LiFePb$_{2}$O$_{6}$ in R3 by SevenNet-0 (machine-learned potential) => bulk modulus 74 GPa
WAl$_{5}$ in P6$_{3}$22, Cr substituting for W (Cr$_{\mathrm{W}}$), 1 of 6 replaced by MACE-MPA-0 (machine-learned potential) => substitution energy E$_{sub}$ 0.86 eV